Q: What does r²SCAN on HSE06 geometries give for substitutional Pt on the Si site (PtSi) in 4H-SiC (4H polytype, charge 0, spin 1, on the hexagonal site of Si, about Cs symmetry, nucleus: C with 3 Si at 1.85 to 1.86 Å and 1 Pt at 2.09 Å, 2.09 Å from the atom with the most spin) (remark: the ground state is unsure; in a test radical the isotropic part was over 25% off the all-electron value)?
A: The A_iso(¹³C) is 31.1 MHz and the axial component b of the carbon-13 hyperfine tensor (A∥ = a + 2b) is 10.9 MHz.

Task: estimate the DD-PBE0 on HSE06 geometries result for the nitrogen-vacancy (NV) center (NC–VC) in diamond (C) (charge 0, spin 1/2, about Cs symmetry, nucleus: C with 4 C at 1.53 to 1.55 Å, 2.42 Å from the atom with the most spin, mean of 2 alike, the lower in isotropic coupling's size of 2 such) (remark: may be spin-contaminated).
Answer: A_iso(¹³C) 31.6 MHz, axial component b of the carbon-13 hyperfine tensor (A∥ = a + 2b) 4.77 MHz and N↑ − N↓ in the atom's Voronoi cell 0.037 electrons